Calculated properties

* ZnAlPSe (R3m): PET-OMat-S (machine-learned potential) lowest optical phonon at the zone centre (negative if imaginary) 78.21 cm⁻¹
* GaInTe2 (#156): rVV10 lowest optical phonon at the zone centre (negative if imaginary) 18.16 cm⁻¹
* Sc4SbTe4 (#12), -2% uniaxial strain parallel to [001]: PET-MAD-S 1.6 (machine-learned potential) lowest optical phonon at the zone centre (negative if imaginary) 63.20 cm⁻¹
* MoWNb4 (#164): HSE lowest optical phonon at the zone centre (negative if imaginary) 136.8 cm⁻¹